* TiVMoIr (space group F$\bar{4}$3m): r²SCAN Drude plasma frequency 2.88 eV, rms Fermi velocity ⟨v_F²⟩^(1/2) 4.22 ×10⁵ m/s, interconnect figure of merit ρλ 26.9 ×10⁻¹⁶ Ω m²